{"compound": "3C-carborundum", "system": "Cu-on-Si substitution, 3C polytype, q = -2, S = 1/2, ~C1", "method": "DD-PBE0 on HSE06 geometries", "net spin on all the C atoms [electrons]": 0.54, "net spin on all the Cu atoms [electrons]": 0.40, "net spin on all the Si atoms [electrons]": 0.05}
{"compound": "C", "space_group": "Fd-3m", "system": "Mg on C's site next to N on C's site, charge +1, spin 1, about C3v symmetry", "method": "DD-PBE0 on HSE06 geometries", "net spin on all the C atoms [electrons]": 1.87, "net spin on all the Mg atoms [electrons]": 0.13, "net spin on all the N atoms [electrons]": 0.00}